We ran HSE on ZnCrF6 (R-3) and found that its computed band gap is 3.09 eV.
We ran r2SCAN+U on Cu3Mn2F12·12H2O (P-1) and found that its computed band gap is 1.42 eV.
We ran HSE on CaSc2ZrO6 (R3) and found that its computed band gap is 6.13 eV.
When scheelite-type KReO<sub>4</sub> is calculated with HSE, the computed band gap is 5.67 eV.